First-principles data

DFT-PBEsol predicts that substitutional Zr on the Ta site at the 1/2⟨111⟩ edge dislocation in Ta in Im3̄m (b = 1/2⟨111⟩, ξ ∥ ⟨112⟩, (110) glide plane, defect repeated periodically every 8.0 Å along the line) has a distance from Zr to its nearest atom (at the core) of 2.87 Å, a Löwdin charge of Zr (at the core) of 0.05 e, a distance of its best site from the core's centre of 1.8 Å and an excess Voronoi volume of its best site in the clean core of 11.4 %.